r²SCAN+rVV10 with HSE06 band edges run on tetragonal CdCuAgGeSe₄ in I4̄, Mg at the Cu position finished: transition level above valence band (+1/0) = 0.81 eV, transition level below conduction band (+1/0) = 0.01 eV
HSE06 run on tetragonal TiPbO₃ in P4mm, native O interstitial finished: transition level above valence band (0/-2) = 1.39 eV, transition level below conduction band (0/-2) = 1.73 eV
r²SCAN with HSE06 band edges run on monoclinic NbLaO₄, Cr at the Nb position (remark: Its formation energy is below zero at every Fermi level, so either the crystal takes up this defect in bulk, or a competing phase that would limit it isn't listed) finished: transition level above valence band (+1/0) = 2.49 eV, transition level below conduction band (+1/0) = 2.88 eV
r²SCAN with HSE06 band edges run on pseudobrookite-type Ti₂MgO₅, Mg-on-Ti antisite defect, in the growth that favours it most finished: formation energy with Fermi level in mid gap = 1.72 eV
r²SCAN with HSE06 band edges run on Mg2SeS in R-3m, Al on Mg's site finished: zero phonon line (hole capture at charge 0) = 2.66 eV, relaxation energy (hole capture at charge 0) = 0.60 eV, mean phonon energy (hole capture at charge 0) = 30 meV, lower bound on the Huang Rhys factor (hole capture at charge 0) = 20.2, classical barrier to nonradiative capture (hole capture at charge 0) = 1.76 eV, emission peak if radiative (hole capture at charge 0) = 2.06 eV
r²SCAN run on SrMg3Ga in P21/m, (10-1) surface, ending in Sr over Mg finished: surface energy = 0.74 J/m²
HSE06 run on 2H-InCuO₂, Mg at the Cu position finished: transition level above valence band (+1/0) = 1.58 eV, transition level below conduction band (+1/0) = 0.10 eV
r²SCAN run on CaBi2O6 in P42/mnm, (101) surface, ending in O over BiO finished: surface energy = 1.02 J/m²
r²SCAN+rVV10 with HSE06 band edges run on trigonal Bi₂Mg₂Sr in P3̄m1, native Sr interstitial (remark: further charges may be stable) finished: transition level above valence band (+2/+1) = 1.11 eV, transition level below conduction band (+2/+1) = 0.02 eV, transition level above valence band (+1/0) = 1.12 eV, transition level below conduction band (+1/0) = 0.00 eV
r²SCAN+rVV10 run on monoclinic VCaTlO₄ in P2₁/m finished: nearest neighbours (V–O) = 1.70 Å, nearest neighbours (Ca–O) = 2.32 Å, nearest neighbours (Tl–O) = 2.60 Å
r²SCAN with HSE06 band edges run on antifluorite Na₂S, Ce at the Na position (remark: further charges may be stable) finished: transition level above valence band (+2/+1) = 2.50 eV, transition level below conduction band (+2/+1) = 1.03 eV
r²SCAN with HSE06 band edges run on clinopyroxene MgGeO₃, H in an interstitial position, in the growth that favours it most finished: formation energy with Fermi level in mid gap = 0.23 eV